CdHgS2 (P3m1) by derived from HSE06, and from the study of doping limits (r²SCAN+rVV10, against HSE06's band edges) => energy difference between the n-type and p-type doping limits 1.72 eV
famatinite-type Cu3SbSe4, (112) facet by r2SCAN => adsorption energy of the undissociated H2O molecule with the r²SCAN meta-GGA -0.29 eV
Sr3B2S6 (C2/c) by r2SCAN (remark: or more) => maximum eigenvalue of the hole effective-mass tensor 50 m₀
SnHf4Sr23O32 (Cmmm), (110) facet by r2SCAN => specific surface energy 0.6 J/m²
Pb2TeS (R-3m) by r²SCAN+rVV10 => incompressibility 52 GPa
Pd6AgHg5 (P2/m) by r2SCAN => volume per atom 17 A^3/atom
Zn2IrCa3 (Pnma) by r2SCAN => calculated energy gap 0.0 eV
chalcopyrite copper aluminum sulfide, (101) facet by HSE06, as a correction to r²SCAN+rVV10 => ionization energy (HSE06) 6.29 eV, hybrid-functional (HSE06) electron affinity at the most stable facet 3.15 eV
α-phosphorus sesquisulfide, lithium at an interstitial site (Li_i) by the study of a defect in DD-RSH-CAM (with r²SCAN+rVV10's lattice and size correction) => donor level below the CBM (DD-RSH-CAM) 0.89 eV, acceptor charge transition level (CTL) of the defect above EV in DD-RSH-CAM 3.31 eV, deepest defect level from the nearest band edge (DD-RSH-CAM) 0.89 eV
Nb5Cr3Se20 (Pm) by r²SCAN+rVV10 => area-normalized exfoliation energy 25.7 meV/Å², exfoliation energy without dispersion correction 7.1 meV/Å²
Cd3MgTe4 (P-43m), lithium at an interstitial site (Li_i) by a hydrogen-like model (on r²SCAN+rVV10's band mass) (remark: a hydrogen-like estimate) => EC − ED 0.02 eV, deepest defect level measured from the nearest band edge 0.02 eV
Be3ZnTe4 (I-42m) by HSE06 => calculated smallest direct band-gap energy Eg,dir 2.72 eV, calculated fundamental gap including spin–orbit effects 2.41 eV